DFT results

1. Cs2Sr2Cl3I3 (P-4m2): HSE06@PBE calculated smallest direct gap 4.947 eV
2. Ti3AlC (Pm-3m): r2SCAN lowest optical phonon frequency at Γ (imaginary shown as negative) 220.0 cm⁻¹
3. RhCuAl4 (I422), +2.4% uniaxial strain along [001]: PBEsol avg. transverse strain ε_T -0.638 %
4. Na2TlBC2 (P-6m2): PET-MAD-S 1.6 (machine-learned potential) (remark: without LO-TO splitting) top zone-centre optical mode 784 cm⁻¹